Simulation summary

r2SCAN gives SnHfO$_{4}$(100) (Cmmm, #65) (thickness t = 6.8 Å) a VBM depth below vacuum of 8.00 eV.

HSE06@PBE gives KSbS$_{2}$(001) (C2/c, #15) (thickness t = 5.9 Å) a VBM depth below vacuum of 5.37 eV.

PBE0@PBE gives the (110) surface of SiO2 (I-4) (18.8 Å film) a VBM depth below vacuum of 9.91 eV. In experiments on SiO2 (amorphous), the ionisation energy is 9.4 eV.

PBE gives ordered AlP$_{0.5}$Sb$_{0.5}$(11$\bar{2}$0) (P3m1, #156) (thickness t = 8.2 Å) a VBM depth below vacuum of 5.19 eV.